Simulation summary

At the DD-PBE0 on HSE06 geometries level, the Be<sub>Ga</sub>–Al<sub>Ga</sub> pair in wurtzite GaN (charge 0, spin 1/2, about Cs symmetry, nucleus: Ga with 4 N at 1.93 to 1.95 Å, 1.94 Å from the atom with the most spin, mean of 2 alike) shows a quadrupole coupling eQVzz/h of ⁶⁹Ga of 14.3 MHz and a net spin on the atom (in its Voronoi cell) of -0.005 electrons.
According to DD-PBE0 on HSE06 geometries, the Ti<sub>Ga</sub>–Ge<sub>Ga</sub> pair in β-Ga<sub>2</sub>O<sub>3</sub> in C2/m (charge +1, spin 1/2, on the Ga site with 4 O at a mean 1.84 Å and the Ga site with 6 O at a mean 2.00 Å, about C1 symmetry, nucleus: Ga with 4 O at 1.83 to 1.87 Å, 3.43 Å from the atom with the most spin) has a quadrupole coupling eQVzz/h of ⁶⁹Ga of 15.2 MHz and a net spin on the atom (in its Voronoi cell) of 0.001 electrons.